Simulation summary

Ba2O9Ru3(100) surface (#197), terminated by half a plane of Ba over half a plane of O, half a plane of O, half a plane of Ba and RuO3 by r²SCAN -> workfunction 3.0 eV
SrCuInS3 (P21/m) by r2SCAN with HSE06 band edges -> p-type limit of E_F − E_V -0.43 eV, E_C − E_F at the n-type dopability limit 0.70 eV
zinc-blende GaAs (F-43m), O on As's site next to O on As's site by HSE (remark: the host may rearrange around O_As–O_As(0)) -> pair binding energy (Fermi energy at mid-gap, positive means attraction) 0.89 eV, pair binding energy (neutral pair from neutral constituents, positive means attraction) 1.63 eV
rhombohedral chromium(III) sulfide (#148) by r²SCAN -> ΔE_f -1.0 eV per atom [measured: Cr2S3 (phase not stated): formation enthalpy = -432.3 kJ/mol, or -0.8961 eV/atom (298.15 K)]
antifluorite magnesium stannide (#225), Sn_i defect by r2SCAN with HSE06 band edges (remark: further charges may be stable) -> (+2/+1) thermodynamic transition level above the valence band edge 0.17 eV, (+2/+1) thermodynamic transition level below the conduction band edge 0.03 eV, (+1/0) thermodynamic transition level above the valence band edge 0.19 eV, (+1/0) thermodynamic transition level below the conduction band edge 0.01 eV
ordered zinc blende In0.5Ga0.5As, interstitial sodium (Na_i) diffusion, +1 charge state by r²SCAN -> migration energy barrier E_m parallel to the (0 0 1) plane 0.81 eV, upper bound on the 3D migration barrier 0.95 eV
hexagonal boron nitride, P_i defect by HSE -> no-phonon line energy for hole trapping by the defect in charge state -1 2.79 eV, lattice reorganization energy λ (h⁺ capture, initial q = -1) 0.70 eV, mean energy of the phonons coupled to hole capture by a centre of charge -1 100 meV, lower bound to the Huang-Rhys S factor for hole capture at a centre in charge state -1 6.9, crossing-point barrier for nonradiative multiphonon hole capture by the center in charge state -1 1.58 eV, photoluminescence peak energy for radiative recombination of a valence-band hole with the defect in charge state -1 2.10 eV
rutile-type zinc fluoride, F_i defect by HSE -> (0/-1) thermodynamic transition level above the valence band edge 1.75 eV, (0/-1) thermodynamic transition level below the conduction band edge 4.40 eV
La2O4Zn(111) surface (#12), terminated by Zn over O, from the bulk band edges by r²SCAN -> E_vac − E_CBM 1.7 eV
AuF6Pd2 (#12) by r2SCAN+rVV10 -> NN Pd–F separation 1.97 Å, NN Au–F separation 2.11 Å
Al2Ba(111) surface (#227), terminated by half a plane of Al over Ba by r²SCAN -> workfunction 1.6 eV
Sb3AsS6 (Pmc21) by r2SCAN+rVV10 -> ΔE_f -0.3 eV per atom
ZrRhSb (F-43m), Zr vacancy by r2SCAN with HSE06 band edges (remark: further charges may be stable) -> emission bandwidth at room temperature for hole capture by a center of charge -4 0.19 eV
KMnAs (P4/nmm), (001) surface, ending in K over As by r2SCAN+rVV10 (remark: The ionisation energy lies outside the usual range, so it may be wrong) -> K surface-atom displacement along the outward normal, referenced to the slab center 0.01 Å
AgInSe4Si(110) surface (#82), terminated by half a plane of Se over In, from the bulk band edges by r2SCAN+rVV10 -> ionisation energy 5.6 eV
BaO6RuTi(0001) surface (#149), terminated by half a plane of Ba over 3 O, from the bulk band edges by HSE -> E_vac − E_CBM 3.1 eV